Simulation summary

ScFe<sub>2</sub>F<sub>9</sub> (P-3m1) by r2SCAN+U -> maximum on-site magnetic moment 4.10 μB, net magnetization 0.00 T, E(lowest non-FM order) − E(FM) -85 meV per magnetic atom
RbTaO2(SeO4) (P21/m) by DFT-r2SCAN -> volume 16.8 Å^3/atom
TaPdTe<sub>5</sub> (Cmcm) by DFT-PBE -> mass density 7.29 g cm⁻³, energy relative to competing phases -25 meV atom⁻¹, cohesive energy per atom 3.76 eV atom⁻¹, electronic DOS g(E<sub>F</sub>) 0.27 per eV per atom
BeNiTa (Imma) by DFT-r2SCAN -> volume 12.0 Å^3/atom
CrNiBr<sub>4</sub> (Pc) by r2SCAN+U+rVV10 -> mass density 4.76 g cm⁻³, energy relative to competing phases 37 meV atom⁻¹
NaPaF6 (P42/m) by DFT-HSE06 -> calculated direct band gap 6.42 eV
Tl<sub>3</sub>LiBr<sub>6</sub> (Fm-3m) by r2SCAN+rVV10 -> volume 30.4 Å^3/atom
Co<sub>2</sub>BaO<sub>4</sub> (Ama2) by DFT-r2SCAN -> volume 15.3 Å^3/atom